{"formula": "C6O2F4", "sg": "P21/c", "xc": "QSGW", "calculated band-gap energy [eV]": 5.7}
{"formula": "HfIrGa", "sg": "Pnma", "xc": "r2SCAN", "bulk modulus B [GPa]": 176}
{"formula": "K3Si(NO3)F6", "sg": "P63/mmc", "xc": "r2SCAN+rVV10", "STH level depth [eV]": 1.98, "self-trapped hole (STH) binding energy [eV]": 0.89}
{"formula": "Zr2BN", "sg": "Cmcm", "case": "Br in an interstitial position", "xc": "r2SCAN", "effective volume of one added bromine atom [Å³]": 24.6, "difference in total cell magnetic moment (with minus without one interstitial Br atom) [Bohr magnetons]": 0.00}
{"formula": "theta-Ni2Si", "sg": "P63/mmc", "expt.": "Ni2Si (Pnma): Young's modulus = 160.88 GPa", "xc": "r2SCAN", "modulus of elasticity in shear [GPa]": 68, "Young modulus [GPa]": 185}
{"formula": "ZnAlAsS", "sg": "Pmn21", "xc": "r2SCAN+rVV10", "modulus of elasticity in shear [GPa]": 39, "Young modulus [GPa]": 101}
{"formula": "NiAsO3", "sg": "P-31m", "xc": "r2SCAN+U+rVV10", "V/N [Å³ per atom]": 12}
{"formula": "Y3GaTe2", "sg": "C2/m", "xc": "r2SCAN+rVV10", "ρ [g/cm^3]": 5.80, "formation energy ΔEcp relative to the most competing phases [meV/atom]": 15, "atomization energy per atom [eV per atom]": 4.85, "Fermi-level density of states [per eV per atom]": 0.22}